Simulation summary

compound	symmetry	case	method	remark	calculated VBM–CBM gap [eV]
Mg2PSb3	Cmc21, No. 36	-	TPSSh	-	0.63
Na2TeF6	P-31m, No. 162	P-31m-ordered, unlike-pair fraction 33%	DSH	doubtful: the k-mesh, or the interpolation on it, may be too coarse	5.64